DFT (r2SCAN) predicts that Ru in Fm-3m, No. 225 (in shear on (111) along [1-10], other stresses relaxed) (remark: not checked against measurements; in r2SCAN an instability sets in before the peak) has a γ_eng at τ_peak of 21 %.